{"compound": "InVO4", "space_group": "F-43m", "system": "on the lattice of InTaO4", "method": "HSE06", "calculated smallest direct gap [eV]": 4.544}
{"compound": "AsBi2In5P2", "space_group": "R3m", "method": "MACE-MPA-0 (machine-learned potential)", "remark": "without LO-TO splitting", "top optical phonon [cm⁻¹]": 304}
{"compound": "VZr2", "space_group": "P6/mmm", "method": "r2SCAN", "volume [Å³ per atom]": 19.8}
{"compound": "Al3In2P2Sb3", "space_group": "R3m", "method": "HSE06", "energy of formation [eV per atom]": -0.29}
{"compound": "CdTi2", "space_group": "I4/mmm", "method": "HSE06", "remark": "without LO-TO splitting", "top optical phonon [cm⁻¹]": 301}
{"compound": "Cr2V3W7", "space_group": "Immm", "system": "(100) biaxial strain, ε = +3.6%", "method": "PBEsol", "lowest optical phonon at the zone centre (negative if imaginary) [cm⁻¹]": 109.0}
{"compound": "MoP2", "space_group": "C2/m", "method": "AM05", "density of states within about 0.2 eV of the Fermi level [states/eV per atom]": 0.245}
{"compound": "C5Si3Ti2", "space_group": "P3m1", "system": "lattice fixed to that of W2Si3C5", "method": "PBEsol", "remark": "without LO-TO splitting", "top optical phonon [cm⁻¹]": 797}
{"compound": "CaF6MgRb2", "space_group": "Fm-3m", "method": "r2SCAN", "calculated smallest direct gap [eV]": 7.953}
{"compound": "AuCa2P2Pt", "space_group": "P-6m2", "system": "(001) biaxial strain, ε = +4.5%", "method": "SevenNet-0 (machine-learned potential)", "lowest optical phonon at the zone centre (negative if imaginary) [cm⁻¹]": 24.77}
{"compound": "Al4YZr", "space_group": "F-43m", "method": "PBEsol", "density [g/cm³]": 4.303, "mean distance to the nearest neighbour [Å]": 2.850, "lattice constant a [Å]": 7.632, "mean distance from the Zr site to its 16 nearest neighbours [Å]": 3.199}
{"compound": "SnP", "space_group": "R-3m", "method": "HSE06+D3(BJ)", "remark": "doubtful", "calculated band gap [eV]": 0.25}